According to HSE06, a sheet of HfSe2 has a calculated bandgap energy of 1.3 eV.